Computed values

crystal, system, method, remark, result
gaseous Mn(iPr-amd)2, "name: bis(N,N'-diisopropylacetamidinato)manganese", ωB97M-V//ωB97X-D3(BJ), spin-contaminated, N 2p weight in the hole orbital created by vertical ionization 84 %; C 2p weight in the hole orbital created by vertical ionization 6 %; root-mean-square radius of the orbital emptied on vertical ionisation 1.9 Å
gaseous NbF4(NEtMe), name: (ethylmethylamido)tetrafluoroniobium, ωB97M-V//ωB97X-D3(BJ), -, N 2p weight in the hole orbital created by vertical ionization 59 %; H 1s weight in the hole orbital created by vertical ionization 12 %; Nb 4d weight in the hole orbital created by vertical ionization 10 %; C 2p weight in the hole orbital created by vertical ionization 10 %; F 2p weight in the hole orbital created by vertical ionization 7 %; root-mean-square radius of the orbital emptied on vertical ionisation 1.7 Å
gaseous Sn(OH)(iPr-amd), "name: (N,N'-diisopropylacetamidinato)(hydroxo)tin", ωB97M-V//ωB97X-D3(BJ), -, N 2p weight in the hole orbital created by vertical ionization 85 %; C 2p weight in the hole orbital created by vertical ionization 7 %; root-mean-square radius of the orbital emptied on vertical ionisation 1.9 Å
gaseous SbCl2(NHtBu), name: (tert-butylamido)dichloroantimony, ωB97M-V//ωB97X-D3(BJ), -, N 2p weight in the hole orbital created by vertical ionization 71 %; C 2p weight in the hole orbital created by vertical ionization 12 %; Cl 3p weight in the hole orbital created by vertical ionization 9 %; root-mean-square radius of the orbital emptied on vertical ionisation 1.7 Å